Task: estimate the DFT-HSE06 result for K$_{2}$NpPa$_{2}$Se$_{6}$ (C2/m, monoclinic).
Answer: calculated bandgap energy 0.33 eV

Q: What does DFT-HSE06 give for K2Co3V2O8(OH)2 (C2/m)?
A: The calculated bandgap energy is 3.87 eV.

Q: What does DFT-r2SCAN give for TiVRh6 (P4/mmm)?
A: The calculated bandgap energy is 0.00 eV.

Q: What does DFT-HSE06 give for Al$_{2}$Cl$_{8}$CsHg (R$\bar{3}$, rhombohedral)?
A: The calculated bandgap energy is 1.17 eV.